According to PBEsol, Cd_Zn (site 1 of 5) in Zn15Ir [P-6m2, #187] (1/45 substitution) has a mean density of states in a window of roughly ±0.4 eV centred on EF of 0.269 states/eV per atom.

According to HSE06, Va_Rh^{0} (site 3 of 3) in AuRh4La2As3 [P-4m2, #115] (30-atom supercell) has a mean density of states in a window of roughly ±0.4 eV centred on EF of 0.415 states/eV per atom.